crystal; space group; system; functional; result
intermetallic MnFe₂Pt₂Ni₅; C2/m; Fe-site Mo (Mo(Fe)), 1/6 substitution; r²SCAN; "D(E) averaged from about 0.4 eV below to about 0.4 eV above EF 0.711 states/eV per atom; spin polarisation in the vicinity of the Fermi level -38.43 %; total magnetization of the cell 37.32 μB; maximum spin magnetic moment on a single atom 3.669 μB"
LaYAg2O2; Imma; -; LAK; D(E) averaged from about 0.4 eV below to about 0.4 eV above EF 0.204 states/eV per atom
ZrNbSn₂Te₄Se₄; Pm; -; rev-vdW-DF2; "D(E) averaged from about 0.4 eV below to about 0.4 eV above EF 0.445 states/eV per atom; energy relative to the composition-weighted average of ZrNbSn₂Te₈ and ZrNbSn₂Se₈ in their Pm forms -2.394 meV/atom"
1T-ZrTe2; P-3m1; Ta substituting for Zr, 1 in 9; rev-vdW-DF2; D(E) averaged from about 0.4 eV below to about 0.4 eV above EF 0.399 states/eV per atom
intermetallic Ni₂CuIn₂; P3̄m1; -; LDA; D(E) averaged from about 0.4 eV below to about 0.4 eV above EF 0.598 states/eV per atom
PtAu; Pmmn; -; SG4; D(E) averaged from about 0.4 eV below to about 0.4 eV above EF 0.979 states/eV per atom
intermetallic Ag₇Cu₂; C2/m; neutral B at an interstitial site (Bᵢ), 36-atom supercell; LDA; D(E) averaged from about 0.4 eV below to about 0.4 eV above EF 0.268 states/eV per atom
intermetallic Ta₂WMo₂; Fmm2; neutral Mo vacancy (V(Mo)) (8-fold site), 35-atom supercell; GGA-PBEsol; D(E) averaged from about 0.4 eV below to about 0.4 eV above EF 0.692 states/eV per atom